First-principles data

ZnHF (Pmn21), on the lattice of MgHF
functional: r²SCAN
orientationally averaged effective hole mass (harmonic average): 0.608 mₑ
50th-percentile optical transition energy: 6.636 eV

C7H9NO2S (P1)
functional: SCAN+rVV10
remark: doubtful
orientationally averaged effective hole mass (harmonic average): 4.169 mₑ

C10H10Cl2HgN6O2 (P-1)
functional: vdW-DF-cx
remark: doubtful
orientationally averaged effective hole mass (harmonic average): 1.737 mₑ

Zr4PdPtNi2Si4 (Pm)
functional: r²SCAN
orientationally averaged effective hole mass (harmonic average): 0.769 mₑ

KSrBi (P4/nmm)
functional: LDA
remark: doubtful
orientationally averaged effective hole mass (harmonic average): 1.102 mₑ

C4H5N3O5 (P-1)
functional: rVV10
remark: doubtful
orientationally averaged effective hole mass (harmonic average): 3.528 mₑ

C6H12Se2 (P-1), at 1.5 GPa
functional: r2SCAN+D3(BJ)-ATM
remark: doubtful
orientationally averaged effective hole mass (harmonic average): 3.653 mₑ

C16H10ZnN4O2 (P-1), +2.4% uniaxial strain along [100], other dimensions held
functional: GAM
remark: doubtful
orientationally averaged effective hole mass (harmonic average): 3.440 mₑ

lanthanum disilicate (P21)
functional: GGA-PBEsol
remark: doubtful
orientationally averaged effective hole mass (harmonic average): 2.800 mₑ

LiSc2BiO6 (R3), -2.25% biaxial strain in the (0001) plane, other dimensions held
functional: r2SCAN+rVV10+SOC
remark: doubtful
orientationally averaged effective hole mass (harmonic average): 1.798 mₑ

C6H2F4O2 (P21/c), at 1 GPa
functional: r2SCAN+D3(BJ)
remark: doubtful
orientationally averaged effective hole mass (harmonic average): 7.045 mₑ

MgAg2ZrSe4 (I-4), +3.6% biaxial strain in the (001) plane
functional: GGA-PBEsol
orientationally averaged effective hole mass (harmonic average): 0.958 mₑ
strain energy: 6.307 meV per atom
average in-plane stress (σxx + σyy)/2 (tensile > 0): 1.062 GPa